crystal & space group & method & result \\
\hline
La6 O12 W1 (0001) surface & R$\bar{3}$ & r2SCAN & E$_{surf}$ 0.70 J/m2 \\
Mg3TeO6 & R-3 & HSE06 & highest Γ-point phonon frequency without LO–TO splitting (HSE06) 796 cm⁻¹; IR intensity of the strongest mode (HSE06) 1348 km/mol per formula unit; volume-normalized sum of all IR mode intensities calculated with HSE06 55.66 km/mol per Å³; fraction of the total IR intensity in the strongest line (HSE06) 22 % \\